Simulation summary

1. GaAs(110) (F-43m)/HfO2(110) (Pca2_1): r²SCAN+rVV10 work of separation 0.848 J m-2, minimum interfacial distance 1.85 angstrom, interface dipole (ID) 1.90 eV
2. Fdd2 Ba3P4(110) on P42/mnm GeO2(110): r²SCAN+rVV10 work of separation 1.07 J m-2, minimum interfacial distance 2.58 angstrom, interface dipole (ID) -2.33 eV